a collision-limit estimate on ωB97M(2)//PBE0-D3(BJ) gives the gas-phase reaction MoO2F2 → MoOF2 + O (remark: not checked against measurements) a log10 of an upper bound on the high-pressure rate constant in s⁻¹ (200 °C) of -51.5, a log10 of an upper bound on the high-pressure rate constant in s⁻¹ (300 °C) of -39.4 and a log10 of an upper bound on the high-pressure rate constant in s⁻¹ (400 °C) of -30.8.

HSE06 predicts that oxygen vacancy near the a-SiO2/a-InGaZnO4 interface (layer: amorphous InGaZnO4, distance from interface 2: 1.2 Å, bonded atoms: 3 In) (remark: one site in one model) has a net spin moment (charge state +2) of 0.00 μB and a shortest distance across the vacancy, In-In (charge state +2) of 3.72 Å.

r²SCAN+rVV10 predicts that the reaction O-[C4H12NSi]* + Hf(NMe2)4 → O-Hf(NMe2)3* + [C4H12NSi]NMe2 (Hf(NMe2)4 = tetrakis(dimethylamido)hafnium) at a full inhibitor layer of bis(dimethylamino)dimethylsilane (bound by SiMe2(NMe2)2 + H* → SiC4H12N* + C2H7N; 2.0 per nm²), less one molecule per cell, on β-Si3N4(0001) with 6.0 OH/nm² and 6.0 NH/nm² (1.50 nm² surface unit cell) (remark: not checked against measurements; a structure isn't fully relaxed; from a constrained structure, not a true saddle; the slab has a lower form; the true top may be higher) has a transition-state energy (relative to the separated reactants) of 0.72 eV and an activation barrier (from the adsorbed state) of 1.88 eV.

rev-vdW-DF2//r²SCAN+rVV10 predicts that H2 adsorbed on amorphous TiO2 with 4.1 OH per nm², carrying the product of O-H* + Ru(EtCp)2 → O-Ru(EtCp)* + EtCpH (1.46 nm² cell) (remark: not checked against measurements; includes a rearrangement of the surface; one patch of a glass that a learned potential made; the adsorbed molecule has a nearly broken bond) has a molecular adsorption energy (negative if bound) of -0.22 eV.